Ho2AlGe2 (P4/mbm) was studied in PBEsol, quasi-harmonic to first order, where its mean linear thermal expansion at 300 K by PBEsol equals 14.4 10⁻⁶/K, its mean linear thermal expansion from 300 to 1000 K by PBEsol equals 15.2 10⁻⁶/K, its mean Grüneisen parameter at 300 K by PBEsol equals 1.86 and its thermal pressure coefficient at 300 K by PBEsol equals 3.66 MPa/K.
Na2CrAs (Cmcm) was studied in r2SCAN+rVV10, where its calculated band gap equals 0.41 eV.